Simulation summary

crystal & symmetry & system & method & remark & volume [Å³/atom] \\
\hline
RbKPdBrCl3 & Pm & - & DFT-HSE06 & - & 33 \\
Sn3Se4Te2 & P-3m1 & +1.6% uniaxial strain along [11-20] & DFT (LDA) & doubtful: it relaxed to a cell whose proportions differ from the given one's by over 8% & 26 \\
RbIF & I4/mmm & - & DFT-PBEsol & - & 30 \\
ZrHfC2 & R3m & - & DFT-PBEsol & - & 16 \\